Al₂NiLi₃O₆ (space group P1̄) / r2SCAN+U / electron effective mass m* 6.90 m0
U3Ni3Sb4 (space group I-43d) / DFT-r2SCAN / electron effective mass m* 3.20 m0
Ba₃NCl₃ (space group C2/m) / r2SCAN+rVV10 / electron effective mass m* 0.48 m0
SrP₅ (space group P2₁) / DFT-r2SCAN / electron effective mass m* 0.60 m0